Compound	Space group	System	Theory	Remark	Result
MgSc₂GeO₆	P4/mmm, #123	-	GGA-PBEsol	-	CBM effective mass 0.82 mₑ
Sr₂TiPbO₆	P4/mmm, #123	-	GGA-PBE	-	volume per atom 14 Å³/atom
CeGa2	P6/mmm	-	GGA-PBEsol	-	average Fermi velocity 1.083 10⁵ m/s; highest spin moment of any atom 0.449 μB
IrCo	R3̄m, #166	+0.8% uniaxial strain along [11-20]	DFT-LDA	not the ground state	density of states within about 0.2 eV of the Fermi energy 1.492 states/eV per atom; average Fermi velocity 3.785 10⁵ m/s; spin polarisation in the vicinity of the Fermi level -4.84 %; highest spin moment of any atom 1.287 μB; strain energy 1.200 meV per atom; axial stress under uniaxial loading (tensile positive) 3.999 GPa